| Formula | Case | Theory | Remark | Lower limit of log10 of the uptake rate on Mo(110) over that on SiO2 (150 °C) | Lower limit of log10 of the uptake rate on Mo(110) over that on SiO2 (250 °C) | Upper limit of log10 of the uptake rate on Mo(110) over that on SiO2 (150 °C) | Upper limit of log10 of the uptake rate on Mo(110) over that on SiO2 (250 °C) |
|---|---|---|---|---|---|---|---|
| clean Mo(110) compared with amorphous SiO<sub>2</sub> with an OH density of 4.1 nm⁻² | initial uptake of tricarbonyl(trimethylenemethane)ruthenium after the inhibitor (dimethylamino)trimethylsilane (100 Pa; a full layer wherever it stays), at 10 Pa precursor | transition-state theory on rev-vdW-DF2//r2SCAN+rVV10 (no better than guessing on published processes) | this method missed its lab check on sticking probabilities; first steps on ideal surfaces, not a film's selectivity; one patch of a glass that a learned potential made; the limits are for a further step that takes 1 s or no time; the reference surface relaxed to a lower form; the slab has a lower form; this approach missed its lab check on selectivity; uptake on Mo(110) is rough; uptake on SiO2 is rough | 25.5 | 20.5 | 30.7 | 26.0 |